DFT results

At the r2SCAN+D3(BJ) level, triclinic C₄H₄Br₂ (P1̄, No. 2) (remark: doubtful) shows a hole conductivity effective mass (directional harmonic mean) of 3.394 m_0.